Simulation summary

HSE06 gives Fe2LaSi (P6_3/mmc) (remark: doubtful: the cell isn't fully relaxed) a density of states N(E) averaged over approximately E_F ± 0.2 eV of 0.224 states/eV per atom, a near-E_F spin polarization of 66.55 %, a Hill shear modulus of 36.25 GPa, a Hill-averaged Young's modulus of 93.59 GPa, an elastic stiffness constant C11 of 194.8 GPa and an elastic stiffness constant C12 of 78.07 GPa. PBEsol+DMFT predicts that Nb4O5 (P42/nmc) (+1.2% biaxial strain in the (100) plane) has a largest paramagnetic-state d-shell local moment at long times of 0.093 μB, a largest unscreened (instantaneous) d-shell local moment of 1.581 μB and a quasiparticle mass renormalisation of 1.136. r²SCAN predicts that Ga3BP4 (I-42m) has a calculated band-gap energy of 1.46 eV. PBEsol gives Ga2BiScO6 (P-3) (on the lattice of YScGa2O6) a reciprocal of the direction-averaged inverse hole effective mass of 1.699 m0. PBEsol+D3 predicts that C3H3N7S3 (P-1) (at 3 GPa) (remark: doubtful) has an electron band mass of 0.99 m0. MS0 gives Mo7Nb (P4/mmm) (at 5 GPa) a mean atomic volume of 15.5 Å³/atom. r²SCAN predicts that ordered Ta0.5Nb0.5WCo4 (P3m1) (-4.5% uniaxial strain along [1-100]) has an average transverse strain of 1.427 %. rMGGAC predicts that Te2Se (R3m) (-2.4% biaxial strain in the (0001) plane) has a calculated band-gap energy of 0.86 eV. MACE-MPA-0 (machine-learned potential) gives ZrNi2Si2 (I4/mmm) (+2.25% shear strain between [100] and [001]) a strain energy of 2.190 meV/atom and a σ_shear of 2.263 GPa. HSE06 predicts that AuPd3Lu (P1) (P1 order with 39% unlike pairs) has a calculated band-gap energy of 0.00 eV. PBEsol+U gives CuCaO2 (Pmmn) a magnetic moment of 0.25 Bohr magnetons per atom. r²SCAN predicts that Al2CrZr3C2 (P3m1) has a magnetic moment of 0.00 Bohr magnetons per atom. r2SCAN+D3(BJ) predicts that ordered In0.5Ga0.5Te0.5S0.5 (R3m) (Cm order with 100% unlike pairs) has an electron band mass of 0.16 m0. LDA gives copper silver selenide (P6_3/mmc) a density of states N(E) averaged over approximately E_F ± 0.2 eV of 0.040 states/eV per atom. mBEEF predicts that LiRb2I3Br6 (C2/m) (remark: doubtful: it includes the strain energy of another functional's geometry) has a formation energy from the elements of -1.08 eV per atom. PBEsol+SOC predicts that Co3RhTi4 (P4/mmm) (on the lattice of Sc4RhCo3) has a magnetic moment of 0.41 Bohr magnetons per atom. r²SCAN gives ordered TaPdGe0.5Si0.5 (Pmc2_1) a formation energy from the elements of -0.52 eV per atom. Hartree-Fock+SOC gives IrKSe2 (P-3m1) a K_0 of 59 GPa. r²SCAN gives V2La5O12 (C2/m) (spins alternating (110) planes) a largest local magnetic moment (spin contribution) of 0.892 μB. HSE06 gives MgLi2Br4 (Cmmm) (-0.8% uniaxial strain along [010]) a distance from Br to its farthest first-shell neighbor of 2.755 Å and an average transverse strain of 0.223 %. r²SCAN gives Ta2PbKO6 (Fm-3m) (+1% uniaxial strain along [110]) a theoretical density of 8.932 g cm⁻³, a mean distance to the closest neighbouring atom of 2.177 Å, a distance from lead to the closest atom in its first coordination shell of 2.832 Å, a distance from Pb to its farthest first-shell neighbor of 2.875 Å and an average transverse strain of -0.322 %. MACE-MPA-0 (machine-learned potential) gives TaIr8 (I4/mmm) a K_0 of 385 GPa. vdW-DF2 predicts that Cd2PbSSe2 (Imm2) (remark: without LO-TO splitting) has an ω_max(Γ) of 231 cm-1. r²SCAN gives NbWCoCu (Pmm2) a mean atomic volume of 13.7 Å³/atom.